First-principles data

With AM05, we obtain for As substituting for Si in SrCaSi [Pnma] (25% As) (remark: doubtful) a net spin magnetization integrated over the cell of 0.174 Bohr magnetons and a maximum spin magnetic moment on a single atom of 0.010 Bohr magnetons.
With B3LYP, we obtain for a Pd-for-Co substitution (Pd_Co) in VCoSi [F-43m, no. 216] (12.5% Pd) (remark: doubtful) a net spin magnetization integrated over the cell of 0.000 Bohr magnetons and a maximum spin magnetic moment on a single atom of 0.004 Bohr magnetons.
With PBE+D3, we obtain for a Se-for-I substitution (SeI) (site 1 of 2) in 4H-cadmium iodide [P63mc, no. 186] (1 in 16) (remark: doubtful) a net spin magnetization integrated over the cell of 1 Bohr magnetons.
With DFT (LDA), we obtain for In substituting for Si (next to 4 Si) in Si5C3 [P-43m] (1 in 20) (remark: doubtful: the moment doesn't fit the electron count, so bands are partly filled on this k-mesh) a net spin magnetization integrated over the cell of 0.851 Bohr magnetons and a maximum spin magnetic moment on a single atom of 0.145 Bohr magnetons.
With AM05, we obtain for a Cu-for-Zn substitution (CuZn) in a sheet of ordered Mg0.5Zn0.5Cl2 (25% Cu) a net spin magnetization integrated over the cell of 1 Bohr magnetons and a maximum spin magnetic moment on a single atom of 0.462 Bohr magnetons.
Calculations on Mn substituting for Cu (site 2 of 2) in Cu2ZnSnS4 [I-4] (under -0.8% of biaxial strain in the (001) plane, 25% Mn) with DFT-PBEsol yield a net spin magnetization integrated over the cell of 4.094 Bohr magnetons and a maximum spin magnetic moment on a single atom of 3.724 Bohr magnetons.
Calculations on a Sb-for-Si substitution (SbSi) (site 2 of 2) in α-silicon nitride [P31c, no. 159] (1 in 12) with DFT-r2SCAN yield a net spin magnetization integrated over the cell of 1 Bohr magnetons and a maximum spin magnetic moment on a single atom of 0.231 Bohr magnetons.
Calculations on a Mg-for-Mn substitution (MgMn) (site 2 of 2) in Li2Mn3NbO8 [C2/m, no. 12] (1 in 6) with DFT-PBE (remark: doubtful: the moment doesn't fit the electron count, so bands are partly filled on this k-mesh) yield a net spin magnetization integrated over the cell of 11.47 Bohr magnetons and a maximum spin magnetic moment on a single atom of 3.035 Bohr magnetons.
With DFT-PBE, we obtain for a K-for-Sr substitution (KSr) in strontium hafnate [Imma, no. 74] (1 in 6) (remark: doubtful: the moment doesn't fit the electron count, so bands are partly filled on this k-mesh) a net spin magnetization integrated over the cell of 0.790 Bohr magnetons and a maximum spin magnetic moment on a single atom of 0.057 Bohr magnetons.
With PBE0, we obtain for a Sr-for-Sc substitution (SrSc) in YScInN3 [P3m1, no. 156] (1 in 4) (remark: doubtful) a net spin magnetization integrated over the cell of 0.250 Bohr magnetons and a maximum spin magnetic moment on a single atom of 0.035 Bohr magnetons.
Calculations on a neutral Mn-on-Co antisite in MnCoF4 [Cmm2] (24-atom cell) with AM05 yield a net spin magnetization integrated over the cell of 1.999 Bohr magnetons and a maximum spin magnetic moment on a single atom of 4.541 Bohr magnetons.
Calculations on a neutral N vacancy in Mg3NF3 [Pm-3m] (28-atom cell) with AM05 (remark: doubtful) yield a net spin magnetization integrated over the cell of 0.500 Bohr magnetons and a maximum spin magnetic moment on a single atom of 0.013 Bohr magnetons.
With DFT (LDA), we obtain for neutral Cu in an interstitial position (Cu_i) in B4 magnesium selenide (36-atom cell) (remark: doubtful: the moment doesn't fit the electron count, so bands are partly filled on this k-mesh) a net spin magnetization integrated over the cell of 0.505 Bohr magnetons and a maximum spin magnetic moment on a single atom of 0.075 Bohr magnetons.
With DFT-PBEsol, we obtain for a neutral missing O atom (VO) (next to 2 Nb) in ordered KTa0.5Nb0.5O3 [P4/mmm, no. 123] (30-atom cell) (remark: doubtful) a net spin magnetization integrated over the cell of 0.412 Bohr magnetons and a maximum spin magnetic moment on a single atom of 0.069 Bohr magnetons.
Calculations on a neutral missing Al atom (VAl) (site 2 of 3) in ordered In0.5Al0.5N [Cm, no. 8] (36-atom cell) with DFT-PBEsol yield a net spin magnetization integrated over the cell of 3.001 Bohr magnetons.
With DFT-PBEsol, we obtain for a neutral Ge vacancy in rutile GeO2 [P42/mnm] (24-atom cell) (remark: doubtful: the moment doesn't fit the electron count, so bands are partly filled on this k-mesh) a net spin magnetization integrated over the cell of 3.656 Bohr magnetons and a maximum spin magnetic moment on a single atom of 0.494 Bohr magnetons.
With HSEsol, we obtain for a Cl-for-O substitution (ClO) (4-fold site) in NaCu7O4 [C2/m, no. 12] (1 in 8) (remark: doubtful) a net spin magnetization integrated over the cell of 0.499 Bohr magnetons and a maximum spin magnetic moment on a single atom of 0.147 Bohr magnetons.
Calculations on a Pb-for-Ga substitution (PbGa) in strontium lanthanum gallate [I4mm, no. 107] (1 in 5) with PBEsol+D3 yield a net spin magnetization integrated over the cell of 1 Bohr magnetons and a maximum spin magnetic moment on a single atom of 0.231 Bohr magnetons.
Calculations on an As-for-Se substitution (AsSe) (next to 3 In) in ordered In0.5Ga0.5Se0.5Te0.5 [P3m1, no. 156] (1 in 8) with DFT (LDA) (remark: doubtful: the moment doesn't fit the electron count, so bands are partly filled on this k-mesh) yield a net spin magnetization integrated over the cell of 0.584 Bohr magnetons and a maximum spin magnetic moment on a single atom of 0.074 Bohr magnetons.
Calculations on a Ga-for-Si substitution (GaSi) (site 2 of 4) in silica [P1, no. 1] (1 in 8) with revPBE yield a net spin magnetization integrated over the cell of 1 Bohr magnetons and a maximum spin magnetic moment on a single atom of 0.132 Bohr magnetons.
Calculations on neutral interstitial S (S_i) in ordered MoS0.5Te1.5 [P3m1, no. 156] (24-atom cell) with rev-vdW-DF2 (remark: doubtful) yield a net spin magnetization integrated over the cell of 0.124 Bohr magnetons and a maximum spin magnetic moment on a single atom of 0.032 Bohr magnetons.
Calculations on a neutral Sn vacancy (site 1 of 2) in HfSn2GeO8 [Pm] (24-atom cell) with DFT-PBE (remark: doubtful) yield a net spin magnetization integrated over the cell of 3.996 Bohr magnetons.
With DFT (LDA), we obtain for a Zr-for-Ti substitution (ZrTi) in TiWCN [P3m1, no. 156] (25% Zr) (remark: doubtful) a net spin magnetization integrated over the cell of 0.000 Bohr magnetons.
Calculations on a neutral La vacancy in RbLaS2 [R-3m] (28-atom cell) with BLYP yield a net spin magnetization integrated over the cell of 3 Bohr magnetons and a maximum spin magnetic moment on a single atom of 0.234 Bohr magnetons.
With DFT-PBE, we obtain for N substituting for O (site 1 of 4) in Li2SrNb2O7 [Cmcm] (1 in 14) a net spin magnetization integrated over the cell of 1 Bohr magnetons and a maximum spin magnetic moment on a single atom of 0.712 Bohr magnetons.
With DFT-r2SCAN, we obtain for a Nb-for-Ti substitution (NbTi) in Ba2TiRuO6 [P4/mmm, no. 123] (1 in 4) (remark: doubtful) a net spin magnetization integrated over the cell of 7.123 Bohr magnetons.
Calculations on a Zn-for-Al substitution (ZnAl) in ordered In0.75Al0.25N [P3m1, no. 156] (1 in 4) with DFT-PBE (remark: doubtful) yield a net spin magnetization integrated over the cell of 0.132 Bohr magnetons and a maximum spin magnetic moment on a single atom of 0.019 Bohr magnetons.
With DFT-r2SCAN, we obtain for I substituting for Se in Mn2SSe [R-3m] (1 in 7) (remark: doubtful) a net spin magnetization integrated over the cell of 0.007 Bohr magnetons and a maximum spin magnetic moment on a single atom of 4.245 Bohr magnetons.
With DFT-HSE06, we obtain for a neutral missing Tl atom (VTl) in TlAlPAs [P3m1, no. 156] (36-atom cell) a net spin magnetization integrated over the cell of 1 Bohr magnetons and a maximum spin magnetic moment on a single atom of 0.057 Bohr magnetons.
Calculations on a Si-for-N substitution (SiN) (next to 6 Sc) in ordered Ga0.25Sc0.75N [P4/mmm, no. 123] (6.25% Si) with WC (remark: doubtful) yield a net spin magnetization integrated over the cell of 0.000 Bohr magnetons and a maximum spin magnetic moment on a single atom of 0.000 Bohr magnetons.
Calculations on Sb substituting for Te (site 2 of 3) in W4Se5Te3 [P3m1] (1 in 9) with PBE+D3(BJ) (remark: doubtful) yield a net spin magnetization integrated over the cell of 0.085 Bohr magnetons and a maximum spin magnetic moment on a single atom of 0.012 Bohr magnetons.
With PBEsol+D3(BJ), we obtain for neutral Al on the P site (AlP) (site 2 of 3) in ordered AlP0.75As0.25 [R3m, no. 160] (32-atom cell) (remark: doubtful) a net spin magnetization integrated over the cell of 0.183 Bohr magnetons and a maximum spin magnetic moment on a single atom of 0.016 Bohr magnetons.